First-principles data

Calculations on trigonal lanthanum oxide (0001) on top of InGaO3 (10-10), lattice match 2 with r2SCAN+rVV10 yield a work of separation of 1.10 J/m², a shortest distance across of 1.93 Å and an interface dipole of -0.920 eV. Calculations on scandium nitride (100) on top of zinc oxide (10-10) with r2SCAN+rVV10 yield a work of separation of 1.39 J/m², a shortest distance across of 2.10 Å and an interface dipole of -1.10 eV. Calculations on P63/mmc Sr(10-11) on Im-3m Na(100) with r2SCAN+rVV10 yield a work of separation of 0.593 J/m², a shortest distance across of 3.69 Å and a contact potential of -0.0744 eV. With r2SCAN+rVV10, we obtain for sodium bromide (110) on top of KAgO (110) a work of separation of 0.292 J/m², a shortest distance across of 2.28 Å and an interface dipole of 0.970 eV. Calculations on Fm-3m SrF2(110) on Pnma SrSnO3(001) with r2SCAN+rVV10 yield a work of separation of 0.949 J/m², a shortest distance across of 2.42 Å and an interface dipole of -0.803 eV. Calculations on cubic tantalum nitride (100) on top of calcium peroxide (001) with r2SCAN+rVV10 (remark: this method failed a lab check: work of separation) yield a work of separation of 5.22 J/m². Calculations on P63/mmc Zr(0001) on P63/mmc Zr2InN(0001) with r2SCAN+rVV10 yield a work of separation of 3.95 J/m², a shortest distance across of 3.26 Å and a contact potential of -0.209 eV. With r2SCAN+rVV10, we obtain for molybdenum (110) on top of Cu3Al (100) a work of separation of 3.99 J/m², a shortest distance across of 2.50 Å and a contact potential of -0.208 eV. With r2SCAN+rVV10, we obtain for potassium bromide (100) on top of InGaSb2 (100) [zincblende (110)] a work of separation of 0.186 J/m², a shortest distance across of 2.96 Å and an interface dipole of -0.967 eV. With r2SCAN+rVV10, we obtain for P3221 SiO2(01-11) on R-3c Al2O3(01-12), fit 2 a work of separation of 1.46 J/m², a shortest distance across of 1.56 Å and an interface dipole of 0.715 eV. Calculations on rubidium fluoride (100) on top of hexagonal molybdenum disulfide (0001) with r2SCAN+rVV10 yield a work of separation of 0.253 J/m², a shortest distance across of 3.49 Å and an interface dipole of -0.294 eV. With r2SCAN+rVV10, we obtain for xenon (100) on top of lead sulfide (100) a work of separation of 0.194 J/m², a shortest distance across of 4.21 Å and an interface dipole of -0.152 eV.